Simulation summary

orthorhombic HMnOF [Cmc21] / PBEsol / atomic volume: 10.8 Å3/atom